- bare α-quartz SiO2(0001), closed by siloxane bridges, band of the N-C stretch of CH2 bonded to C and N (mixed with the N-C stretch of CH3 bonded to N; skeletal bend at Hf bonded to three N and O; 3 modes per cell) at the reacting site after the step Hf(NEtMe)4 → Hf(NEtMe)3* + NEtMe*, 1.4 nm² cell: r2SCAN+rVV10 (remark: the product may have lower forms) mean length of the stretching bonds 1.455 Å, Cartesian force constant between the bond's two atoms (along the bond) 19.0 eV/Å², share of the named motion in the band 27 %
- otherwise H-covered Si(110), band of the Si-H stretch of SiH bonded to Ge and two Si (one mode per cell) at the reacting site after the step SiH2Cl2(g) → SiHCl2* + H* (at two bonded surface atoms (bare Ge and bare Ge)), 1.3 nm² cell: r2SCAN+rVV10 (remark: the product may have lower forms) mean length of the stretching bonds 1.492 Å, Cartesian force constant between the bond's two atoms (along the bond) 16.1 eV/Å²